When a (100)-oriented surface of YTiNbIr<sub>2</sub> in I-4m2, tetragonal (slab thickness = 8.6 Å) is calculated with LDA, the mean density of states in a window of roughly ±0.2 eV centred on E<sub>F</sub> is 1.032 states/eV per atom.
We ran MGGAC on a (100)-oriented surface of HfTi<sub>2</sub>Si<sub>2</sub> in P4/mbm, tetragonal (slab thickness = 10.3 Å) and found that its mean density of states in a window of roughly ±0.2 eV centred on E<sub>F</sub> is 0.760 states/eV per atom.
We ran HSE06 on a (010)-oriented surface of NiCu<sub>2</sub>Al<sub>2</sub> in Cm, monoclinic (slab thickness = 5.3 Å) (remark: doubtful) and found that its mean density of states in a window of roughly ±0.2 eV centred on E<sub>F</sub> is 0.277 states/eV per atom.
When a (100)-oriented surface of MnAl<sub>3</sub> in P4<sub>2</sub>/mnm, tetragonal (slab thickness = 6.2 Å) is calculated with HSE06, the mean density of states in a window of roughly ±0.2 eV centred on E<sub>F</sub> is 0.476 states/eV per atom, the spin polarisation of the electronic states near the Fermi level is -2.69 % and the max. atomic spin moment m<sub>s</sub> is 4.229 Bohr magnetons.
When a (001)-oriented surface of MnCo<sub>4</sub>Ge<sub>6</sub> in I-42m, tetragonal (slab thickness = 8.5 Å) is calculated with HISS, the mean density of states in a window of roughly ±0.2 eV centred on E<sub>F</sub> is 0.221 states/eV per atom, the spin polarisation of the electronic states near the Fermi level is 40.67 % and the max. atomic spin moment m<sub>s</sub> is 4.550 Bohr magnetons.
When Ti<sub>4</sub>RhAg in P4/mmm, tetragonal is calculated with PBEsol, the mean density of states in a window of roughly ±0.2 eV centred on E<sub>F</sub> is 0.593 states/eV per atom, the modulus of rigidity (Hill average) is 65.81 GPa, the Young's modulus E in the Hill approximation is 171.6 GPa, the elastic stiffness coefficient c<sub>11</sub> is 245.5 GPa, the elastic stiffness coefficient c<sub>12</sub> is 89.11 GPa and the elastic stiffness coefficient c<sub>13</sub> is 119.2 GPa.
We ran HISS on a (100)-oriented surface of CaNi<sub>2</sub>Ga<sub>2</sub> in P4/nmm, tetragonal (slab thickness = 4.1 Å) (remark: doubtful) and found that its mean density of states in a window of roughly ±0.2 eV centred on E<sub>F</sub> is 0.285 states/eV per atom.
When the (11-20) surface of Ca2LaN2 in R-3m (7.4 Å film) is calculated with r²SCAN+SOC, the mean density of states in a window of roughly ±0.2 eV centred on E<sub>F</sub> is 0.180 states/eV per atom.
We ran PBEsol on a (11-20)-oriented surface of BaRh<sub>2</sub>Zn in R-3m, rhombohedral (slab thickness = 11.1 Å) and found that its mean density of states in a window of roughly ±0.2 eV centred on E<sub>F</sub> is 0.949 states/eV per atom.
When a (110)-oriented surface of LaTa<sub>2</sub>Fe<sub>3</sub> in P4/mmm, tetragonal (slab thickness = 4.3 Å) is calculated with optPBE-vdW, the mean density of states in a window of roughly ±0.2 eV centred on E<sub>F</sub> is 1.183 states/eV per atom, the spin polarisation of the electronic states near the Fermi level is -26.08 % and the max. atomic spin moment m<sub>s</sub> is 1.641 Bohr magnetons.
When a (0001)-oriented surface of Ti<sub>6</sub>Sn<sub>2</sub>O in P-3m1, trigonal (slab thickness = 4.7 Å) is calculated with PBEsol, the mean density of states in a window of roughly ±0.2 eV centred on E<sub>F</sub> is 1.378 states/eV per atom.
We ran LDA on α-cerium dicarbide (remark: doubtful: the average over energy may be far from the value at the Fermi level itself, and can even change the other way) and found that its mean density of states in a window of roughly ±0.2 eV centred on E<sub>F</sub> is 1.868 states/eV per atom.
We ran r²SCAN+SOC on Pd<sub>6</sub>Au<sub>2</sub>Ag in C2/m, monoclinic and found that its mean density of states in a window of roughly ±0.2 eV centred on E<sub>F</sub> is 1.044 states/eV per atom.
When a (001)-oriented surface of Mg<sub>8</sub>Rh<sub>2</sub>Au in C2/m, monoclinic (slab thickness = 18.5 Å) is calculated with r²SCAN+SOC, the mean density of states in a window of roughly ±0.2 eV centred on E<sub>F</sub> is 0.410 states/eV per atom.
We ran HSE06 on a (11-20)-oriented surface of Mo<sub>2</sub>Ru<sub>3</sub>Ni in P-6m2, hexagonal (slab thickness = 6.8 Å) and found that its mean density of states in a window of roughly ±0.2 eV centred on E<sub>F</sub> is 0.489 states/eV per atom, its spin polarisation of the electronic states near the Fermi level is -7.22 % and its max. atomic spin moment m<sub>s</sub> is 1.123 Bohr magnetons.
When Hf<sub>6</sub>PtP<sub>2</sub> in P-62m, hexagonal is calculated with WC, the mean density of states in a window of roughly ±0.2 eV centred on E<sub>F</sub> is 0.635 states/eV per atom.